Computed values

gas-phase dissociative ionization e⁻ + Zr(OMe)4(SMe2) → Zr(OMe)3(SMe2)⁺ + OCH3 + 2 e⁻ | PBE0-D3(BJ)//ωB97X-D3(BJ) (remark: not checked against measurements) | thermodynamic threshold (T = 0 K): 8.92 eV
P-4m2 InAlP$_2$ with 6.8×10²⁰ C atoms/cm³ occupying 6.25% of the In positions, long-range-ordered alloy, q = 0 dopant with periodic images, r2SCAN lattice of the undoped host, site point group m, no SOC | LAK on r2SCAN geometries (remark: not checked against measurements; another form is close in energy, and other methods may prefer it) | calculated band-centre energy of the second-lowest majority-spin gap-state band, referenced to the VBM: 2.16 eV | calculated bottom of the second-lowest majority-spin impurity band in the gap above the valence band edge: 1.98 eV | calculated top of the second-lowest in-gap impurity band (majority spin) vs. VBM: 2.24 eV | filled fraction of the second-lowest in-gap impurity band (majority spin): 0.0 % | localisation on C of the next-to-lowest majority-spin impurity band in the gap: 13 % | contribution of the neighbors of C to the second-lowest majority-spin impurity band in the gap: 29 %